First-principles data

amorphous In-Zn oxide (In:Zn = 2:1), O atom (bonded to 3 In and 1 Zn at 1.88 to 2.24 Å), defect-free, quenched sample 8; r2SCAN (remark: such values missed their lab check; a learned potential made the glass); ¹⁷O quadrupolar coupling constant C_Q -2.07 MHz; quadrupolar asymmetry 0.20
ScAl in Pm-3m, no. 221, suspended (111)-oriented film, 1.07 nm in thickness,, 11 atomic planes thick, aluminum outermost on each side; PBEsol on rescaled r²SCAN geometries (remark: not checked against measurements); energy ΔE above the bulk crystal at T = 0 K with Al metal as the reservoir for atoms in excess of stoichiometry 0.362 eV atom⁻¹; surface energy per nominal area at 0 K (excess atoms referenced to Al metal) 1.64 J m-2
bare TiN(100), one impact of a neutral 25 eV Ar atom, incident along the normal, on a line that passes 0.63 Å from N at the top and 1.49 Å from Ti 0.2 Å below the top, slab at 0 K, depths below the host's highest atom, negative above it; r²SCAN molecular dynamics (remark: one trajectory, not a mean); kinetic energy of the substrate at t = 41.2 fs 10.21 eV; kinetic energy of the substrate at t = 77.6 fs 6.81 eV; kinetic energy of the substrate at t = 99.6 fs 7.52 eV; kinetic energy of the substrate at t = 118.6 fs 11.12 eV; kinetic energy of the substrate at t = 149.9 fs 10.10 eV; kinetic energy of the substrate at t = 164.5 fs 7.61 eV
Lu-doped polar orthorhombic Hf0.5Zr0.5O2 (Pca2₁) with Lu on 6.25% of cation sites and charge-compensating vacancies on 1.56% of O sites, coherent with the (001) plane of the polar phase at -2% biaxial strain, in its own most stable orientation, one SQS supercell (Hf15Zr15Lu2O63); r²SCAN+rVV10; effective coordination of Lu atoms 6.3; average bond length lav of Lu 2.215 Å; effective coordination of Hf atoms 6.7; average bond length lav of Hf 2.128 Å; effective coordination of Zr atoms 6.6; average bond length lav of Zr 2.139 Å
alpha-BeO, F substituting for O neighboring an O vacancy (F_O–V_O), most stable configuration on the diffusion path; r2SCAN (remark: a rival form or path lies close; not checked against measurements); relaxation volume (charge state +1, electron reservoir at the VBM) 0.2 Å3; relaxation volume at charge +1, Fermi level at the bottom of the conduction band 8.1 Å3
Pd_6 cluster on 1L-MoTe2, lowest-energy structure lying parallel to the surface; r²SCAN+rVV10; d_min(Pd-Pd) in the cluster 2.67 Å; shortest bond length to surface Te 2.53 Å; net Bader charge of the cluster -0.84 e; sum of the Hirshfeld spin moments of the cluster atoms 0.0 μB; cluster/support interaction energy with the isolated cluster kept at its adsorbed geometry (positive for attraction) 9.05 eV
the reaction Ru(cymene)(chd)* → Ru(cyclo[C(CH(CH2)(CH3))CHCHC(CH3)CHCH])(chd)* + H* on Ru(10-15) precovered with 5.9 CO per nm², 1.69 nm² cell, chd: 1,3-cyclohexadiene, cymene: p-cymene; r²SCAN+rVV10//rev-vdW-DF2 (remark: the same calculation in rev-vdW-DF2 missed its lab check on clean surfaces' barriers; any barrier to entering the layer is left out); TS energy vs. gas-phase reactant -4.52 eV
reaction Ru(chd)(CO)3* → Ru(chd)(CO)2* + CO* on Al/Ru-terminated RuAl(110), chd: 1,3-cyclohexadiene; RPBE//rev-vdW-DF2 (remark: the barrier may be too low, as DFT didn't follow the whole path); activation energy (Ea) relative to the adsorbed reactant state 0.15 eV; TS energy vs. gas-phase reactant -1.19 eV
alpha-GaN, Ca substituting for Ga neighboring Cd substituting for Ga (Ca_Ga–Cd_Ga), charge -1, spin 1/2, about Cs symmetry, nucleus: Ga with 4 N at 1.94 to 1.96 Å, 3.34 Å from the atom with the most spin; DD-PBE0 on HSE06 geometries (remark: the isotropic part lacks core polarization); ⁶⁹Ga isotropic hyperfine coupling -7.58 MHz; anisotropic part (A∥ − a_iso)/2 of the ⁶⁹Ga hyperfine interaction 0.46 MHz
ordered Hf0.5Zr0.5O2 in Pc, no. 7, N substituting for O neighboring Si substituting for Hf (N_O–Si_Hf), polar orthorhombic phase, Hf and Zr in alternate (001) planes, charge 0, spin 1/2, on the O site with 2 Hf and 1 Zr at a mean 2.11 Å, about C1 symmetry, nucleus: O with 1 Si at 1.98 Å, 2 Zr at 2.15 to 2.31 Å and 1 Hf at 2.18 Å, 2.64 Å from the atom with the most spin; HSE06 (remark: this charge is never the stable one); ¹⁷O principal hyperfine coupling constant (smallest in magnitude) -4.70 MHz; ¹⁷O HFC principal value Aii (second largest in magnitude) -4.96 MHz; oxygen-17 hyperfine interaction tensor eigenvalue farthest from zero -17.0 MHz; A_iso^core(¹⁷O) 2.92 MHz
SiBr3CH3* → SiBr2CH3* + Br* on the Mo/Si-terminated (110) surface of tetragonal MoSi2; optB88-vdW//rev-vdW-DF2 (remark: not checked against measurements); reaction energy for separately adsorbed reactants and products -0.43 eV
NbN in P-6m2, no. 187, Zn in an interstitial position (Zn_i); RPBE on r²SCAN geometries (remark: not checked against measurements); dissolution energy of Zn, referenced to bulk Zn 8.23 eV
C diffusion along the coincidence interface of Mo(110) with N-terminated wurtzite AlN(000-1), matched at 6:5 surface cells, rotated by 19.5°, AlN strained by 1.4% and -0.6%; RPBE (remark: the same calculation in r2SCAN missed its lab check; an idealized interface); energy penalty for substitutional occupancy by C relative to its most stable state there 0.00 eV
hydroxylated α-Al2O3(0001), with 5.1 terminal OH and 5.1 bridging OH per nm², N atom (in C9H24HfN3; bonded to 2 C and Hf; one of 3 alike) of the adsorbed product of the step O-H* + Hf(NEtMe)4 → O-Hf(NEtMe)3* + HNEtMe, coverage 0.73 per nm²; PBEsol ΔSCF on r²SCAN+rVV10 geometries (remark: its lab check passed, but had no case like this; the product may have lower forms); binding energy Eb of the nitrogen 1s level with respect to the vacuum level of the surface without adsorbates (calibrated to one measured line) 402.57 eV
amorphous In-Ga-Zn oxide (In:Ga:Zn = 4:1:1), In atom (neighbours O at 2.09, 2.10, 2.20 and 2.25 Å; H at 1.75 Å; nearest metal In at 3.18 Å; 1.75 Å from the defect) at an O vacancy holding one H (charge -1; as H on metal; the missing O was bonded to 4 In; nearest metals In at 1.6 Å, In at 2.0 Å, In at 2.3 Å, In at 2.7 Å and In at 3.8 Å); r²SCAN ΔSCF (remark: not checked against measurements; a learned potential made the glass; it may ionize in a larger cell; metals trap two of the electrons, and in HSE06 such forms are almost never as stable as charge +1; without the cell's charged background, about 0.2 eV higher per unit of positive charge); In 3d XPS binding energy shift vs. the mean over In atoms in the defect-free film -0.02 eV
zinc-blende Si0.5Ge0.5, Tc substituting for Si (Tc_Si), alloy with ordered site occupancies, energetically preferred defect structure taken separately for each charge; DD-r²SCAN (remark: not checked against measurements); (0/+) CTL above the VBM 0.07 eV; linear pressure coefficient of ε(+1/0) − E_VBM -12 meV/GPa; ∂(E_CBM − ε(+1/0))/∂P -4 meV/GPa